| Compound | Symmetry | Case | Method | Remark | Energy of substitution [eV] |
|---|---|---|---|---|---|
| Ga3Al4N7 | C2/m, no. 12 | Pb_Al (site 2 of 2), 1 in 16 | DFT (LDA) | doubtful: it includes the strain energy of another functional's geometry | 8.1 |
| SrLaAuSTe2 | Cmcm, no. 63 | Na_Sr, 1 in 6 | DFT (r2SCAN) | doubtful: the cells may differ in a second way, such as a distortion that only some of them made, so their differences needn't come from the stated change | 2.7 |